MgCd2PAs (space group P3m1), ε_[11-20] = +2.4%, uniaxial
functional: PBEsol
unit cell dimension a: 4.205 Å
unit-cell parameter c: 6.774 Å
calculated density: 5.587 g cm⁻³
mean nearest-neighbour distance: 2.674 Å
minimum first-shell coordination distance d_min of Cd: 2.626 Å
maximum first-shell bond length around cadmium: 3.076 Å

NiAs-type chromium monotelluride (space group P6_3/mmc), biaxial ε∥ = +1.2%, (11-20) plane
functional: SevenNet-l3i5 (machine-learned potential)
strain-induced change in total energy: 1.379 meV atom⁻¹
mean in-plane normal stress in the tension-positive convention: 0.784 GPa

CrNiAs2Se6 (space group C2), under an applied pressure of 8 GPa
functional: PBE
magnetization M: 0.20 μB/atom

Cu3CoN (space group R3m), on the lattice of Ni3CoN
functional: PBE
magnetization M: 0.09 μB/atom